Task: estimate the HSE06 hybrid DFT result for the W_In defect in cubic InAs (F-43m) (charge +1, 2 unpaired electrons).
Answer: on-site force constant of W (in any direction) 15.6 eV/Å²